First-principles data

silver perrhenate in I4_1/amd, no. 141 by DD-r²SCANH with spin-orbit coupling -> calculated band gap 5.4 eV
LiClO4·H2O in P1, no. 1 by G0W0@r²SCAN -> calculated excess of the least direct gap over the band gap by G0W0, before the exciton 0.32 eV
As3CsF10 in Cm, no. 8, compare: mixture by RPBE against the same mixture -> energy in RPBE above the mixture of its competing phases 5 meV per atom
Cd2InKTe4 in I-42m, no. 121 by PBE -> energy of formation -0.5 eV per atom
Ba8Co8O23 in P6_3/mmc, no. 194 by r²SCAN+U -> density 6.09 g/cm³, energy above competing phases 0 meV/atom
BaCu2O4 in I4_1/a, no. 88 by r²SCAN -> calculated band gap 1.0 eV
AgRb3Se2 in R-3c, no. 167 by r²SCAN -> volume 40 Å³ per atom
F6MgPb2 in C2/c, no. 15 by r²SCAN -> electronic permittivity by r2SCAN 3.00